DFT results

According to PBEsol, Pb<sub>3</sub>SnSTe<sub>3</sub> (R3m, no. 160) (-1% uniaxial strain along [0001]) has a calculated band gap of 0.3 eV.
At the MACE-MPA-0+D3(BJ) (machine-learned potential) level, H<sub>2</sub>InI<sub>2</sub>Br<sub>3</sub> (P1, no. 1) shows an energy of formation of -0.7 eV per atom.